With PBEsol, we obtain for VCrO3 (No. 161) ((0001)-plane biaxial strain: -0.5%) a mean density of states in a window of roughly ±0.2 eV centred on EF of 0.440 states/eV per atom, a DOS spin polarization near EF of -99.98 %, a largest local magnetic moment (spin contribution) of 1.920 μB, a strain energy of 0.365 meV per atom and an average in-plane stress (tensile positive) of -1.212 GPa.
Calculations on NbAlLu4O10 (No. 9) with SevenNet-0+D3(BJ) (machine-learned potential) yield a formation energy per atom of -3.35 eV/atom.